Q: What does rev-vdW-DF2 give for 12R-PbI2 (space group R-3m)?
A: The mass per unit volume is 5.99 g/cm^3 and the energy relative to competing phases is -398 meV atom⁻¹.
Measurements on PbI2 (hexagonal, P-3m1) find a density of 6160 kg/m³ (298 K).

Q: What does DFT (r2SCAN) give for KTl$_2$GaF$_6$ (potassium thallium gallium fluoride) (space group Fm$\bar{3}$m, #225)?
A: The mass per unit volume is 6.20 g/cm^3, the energy relative to competing phases is 9 meV atom⁻¹ and the E$_{coh}$ is 3.91 eV/atom.